Computed values

With r2SCAN, we obtain for Al on Hf's site in a stack of amorphous HfO2 and amorphous SiO2 between TiN(001) electrodes with 1.7 more O per nm² (11.1 Å from the electrode's outer plane at interface 1 (with the amorphous HfO2) and 1.1 Å from the boundary between the oxides, in the amorphous HfO2, at a site bonded to 6 O, 8.6×10¹³ per cm²) (remark: one site in one model) a charge state at the electrode's Fermi level of -1 e, a number of Bader electrons that the electrode gains from the defect of -0.41, a Bader charge of the Al atom of 2.60 e and a length of the Al atom's shortest bond, to O of 1.74 Å.
Calculations on V_O in an Mo(110)/m-HfO2(010)/Mo(110) stack with 5.6 extra O atoms per nm² (7.3 Å from the electrode's outer plane at interface 1, in the monoclinic HfO2, at a site bonded to 3 Hf, 9.4×10¹³ per cm²) with r2SCAN (remark: one site in one model; another charge is nearly as low) yield a charge state at the electrode's Fermi level of 1 e, a number of Bader electrons that the electrode gains from the defect of 0.38 and a shortest distance across the vacancy, Hf-Hf of 3.43 Å.
Calculations on F_i in a supercell of m-HfO2(010) between TiN(001) electrode slabs (9.2 Å from the electrode's outer plane at interface 1, in the monoclinic HfO2, 9.4×10¹³ per cm²) with HSE06 (remark: one site in one model; the defect moves or rebonds away from this site) yield a charge state at the electrode's Fermi level of -1 e, a number of Bader electrons that the electrode gains from the defect of -0.48, a length of the F atom's shortest bond, to Hf of 2.13 Å and a Bader charge of the F atom of -0.81 e.
With HSE06, we obtain for tungsten-electrode stack, W(110)/a-HfO2/W(110), with one oxygen vacancy (7.4 Å from the electrode's outer plane at interface 1, in the amorphous HfO2, at a site bonded to 3 Hf, 8.8×10¹³ per cm²) (remark: one site in one model; only metastable here) a charge state at the electrode's Fermi level of 2 e, a number of Bader electrons that the electrode gains from the defect of 0.70 and a shortest distance across the vacancy, Hf-Hf of 3.37 Å.